Calculations on Mn5Fe (Cm, no. 8) with MEAM (force field) yield a Hill shear modulus of 36.30 GPa, a Hill-averaged Young's modulus of 100.3 GPa, an isotropic Poisson ratio (VRH) of 0.382, a longitudinal wave velocity of the polycrystalline aggregate of 5.056 km s⁻¹, a S-wave velocity of the polycrystalline material of 2.211 km s⁻¹ and a θ_D from the mean sound velocity of 321.9 K.

With LDA, we obtain for Zr3CoBi (P21/m, no. 11) a calculated bandgap of 0.00 eV.

With SevenNet-l3i5 (machine-learned potential), we obtain for Ta2Ni3PdAu2 (I212121, no. 24) a volume per atom of 14.6 Å^3/atom.

With SCAN, we obtain for NbVBr6 (Fm-3m, no. 225) a mean density of states in a window of roughly ±0.2 eV centred on E_F of 0.552 states/eV per atom, a spin polarization P close to the Fermi level of -99.83 % and a maximum site-projected spin moment of 2.581 Bohr magnetons.